Crystal & Symmetry & Case & Functional & Remark & Emission linewidth at 0 K for hole capture by the -2 charge state [eV] \\
\hline
monoclinic HfO2 & P21/c & interstitial Co, net spin 0 μB at charge -1 and 1 μB at charge -2 & r2SCAN meta-GGA & a lower electronic state was found; one charge is never the lowest (negative U); one vibration describes it poorly; one charge would lose its carrier to a band; the host also self-traps holes; such values missed their lab check & 0.40 \\